| Compound | Symmetry | Method | Result |
|---|---|---|---|
| CsNdHgSe₃ | Cmcm | r2SCAN+rVV10 | centroid of the Cs-projected phonon DOS 55 1/cm; centroid of the Nd-projected phonon DOS 99 1/cm; centroid of the Hg-projected phonon DOS 66 1/cm; centroid of the Se-projected phonon DOS 130 1/cm |
| AgCdInS₃ | Cm | r2SCAN+rVV10 | centroid of the Ag-projected phonon DOS 68 1/cm; centroid of the Cd-projected phonon DOS 97 1/cm; centroid of the In-projected phonon DOS 123 1/cm; centroid of the S-projected phonon DOS 251 1/cm |